Formula & Symmetry & Functional & Result \\
\hline
CuNiP2O7 & P-1 & r2SCAN+U & O 2p electron count per atom (filled states) 5.1; VBM-referenced center of mass of the occupied O 2p partial DOS -3.28 eV \\
CeMn2Ge2 & I4/mmm & r2SCAN & Ce 5d electron count per atom (filled states) 2.3; Ce 5d-band center vs. EF (occupied states) -2.64 eV; Ce 4f electron count per atom (filled states) 1.2; Ce 4f-band center vs. EF (occupied states) -0.33 eV; Mn 3d electron count per atom (filled states) 5.6; Mn 3d-band center vs. EF (occupied states) -3.09 eV \\
WRh2Pd & Pmmn & r2SCAN & W 5d electron count per atom (filled states) 4.7; W 5d-band center vs. EF (occupied states) -3.33 eV; Rh 4d electron count per atom (filled states) 8.2; Rh 4d-band center vs. EF (occupied states) -3.14 eV; Pd 4d electron count per atom (filled states) 9.1; Pd 4d-band center vs. EF (occupied states) -3.91 eV \\
ScCu4Au & F-43m & r2SCAN & Sc 3d electron count per atom (filled states) 2.0; Sc 3d-band center vs. EF (occupied states) -2.44 eV; Cu 3d electron count per atom (filled states) 9.8; Cu 3d-band center vs. EF (occupied states) -3.08 eV; Au 5d electron count per atom (filled states) 9.7; Au 5d-band center vs. EF (occupied states) -4.94 eV \\
VPdPtAu & P4mm & r2SCAN & Au 5d electron count per atom (filled states) 9.7; Au 5d-band center vs. EF (occupied states) -4.26 eV \\
Zr2IrGa2 & P4/mbm & r2SCAN & Ga 4p electron count per atom (filled states) 2.4; Ga 4p-band center vs. EF (occupied states) -2.91 eV \\
HfTiSi & P-62m & r2SCAN & Hf 5d electron count per atom (filled states) 3.2; Hf 5d-band center vs. EF (occupied states) -1.79 eV; Ti 3d electron count per atom (filled states) 2.9; Ti 3d-band center vs. EF (occupied states) -1.39 eV; Si 3p electron count per atom (filled states) 3.1; Si 3p-band center vs. EF (occupied states) -2.88 eV \\
LaSc5Ir4 & P4/mmm & r2SCAN & Ir 5d electron count per atom (filled states) 8.1; Ir 5d-band center vs. EF (occupied states) -3.21 eV \\